Simulation summary

[GGA-PBEsol] A15 Nb3Sn [Pm-3n], +2% biaxial strain in the (001) plane: density of states within about 0.2 eV of the Fermi level = 1.283 states/eV per atom, mean in-plane stress, positive in tension = 5.055 GPa
[GGA-PBEsol] Mg₇CuO₈ [P4/mmm]: density of states within about 0.4 eV of the Fermi level = 0.123 states/eV per atom, spin polarisation near the Fermi level = -18.22 %, shear modulus (Hill average) = 112.7 GPa, Young's modulus (Hill average) = 274.7 GPa, elastic constant C11 = 285.7 GPa, elastic constant C12 = 95.15 GPa